[r2SCAN meta-GGA] tetragonal Nb₄O₅ in P4₂/nmc: density ρ = 7.02 g/cm3, E_coh per atom = 6.85 eV/atom